Crystal & Space group & System & Functional & Remark & Result \\
\hline
beta-Si$_{3}$N$_{4}$ & - & $\mathrm{V_{Si}}$ center, charge -3, spin 1/2, about Cs symmetry, nucleus: N with 2 Si at 1.62 Å, 3.04 Å from the atom with the most spin, mean of 2 alike & DD-PBE0 on HSE06 geometries & - & ¹⁴N isotropic hyperfine coupling constant 4.53 MHz; ¹⁴N dipolar HFCC A$_{dip}$ (A∥ = A$_{iso}$ + 2A_dip) 1.16 MHz; e²Qq/h (¹⁴N) 0.95 MHz; spin-up minus spin-down electron count in the atom's Voronoi cell 0.021 electrons \\
Si2N2O & Cmc21 & O on N's site next to a vacancy of N, charge -1, spin 1/2, about C1 symmetry, nucleus: N with 3 Si at 1.71 to 1.80 Å, 3.77 Å from the atom with the most spin & DD-PBE0 on HSE06 geometries & - & ¹⁴N isotropic hyperfine coupling constant 31.9 MHz; ¹⁴N dipolar HFCC A$_{dip}$ (A∥ = A$_{iso}$ + 2A_dip) 1.96 MHz; e²Qq/h (¹⁴N) -2.32 MHz; spin-up minus spin-down electron count in the atom's Voronoi cell 0.055 electrons \\
alpha-GaN & - & $\mathrm{W_{i}}$ center, charge +3, spin 1/2, about Cs symmetry, nucleus: N with 3 Ga at 1.96 to 1.98 Å and 1 W at 1.98 Å, 1.98 Å from the atom with the most spin, mean of 2 alike & HSE & - & ¹⁴N isotropic hyperfine coupling constant -2.90 MHz; ¹⁴N dipolar HFCC A$_{dip}$ (A∥ = A$_{iso}$ + 2A_dip) 3.17 MHz; e²Qq/h (¹⁴N) 0.98 MHz; η$_{Q}$ 0.60; spin-up minus spin-down electron count in the atom's Voronoi cell 0.051 electrons; s-orbital spin population in the atom's PAW sphere -0.001 electrons \\
wurtzite AlN & P6$_{3}$mc & $\mathrm{As_{Al}}$ center, charge -1, spin 1/2, about Cs symmetry, nucleus: N with 4 Al at 1.88 to 1.90 Å, 3.33 Å from the atom with the most spin, mean of 2 alike & PBEsol on HSE06 geometries & this charge is never the stable one & ¹⁴N isotropic hyperfine coupling constant 5.37 MHz; ¹⁴N dipolar HFCC A$_{dip}$ (A∥ = A$_{iso}$ + 2A_dip) 0.83 MHz; e²Qq/h (¹⁴N) 0.13 MHz; spin-up minus spin-down electron count in the atom's Voronoi cell 0.024 electrons \\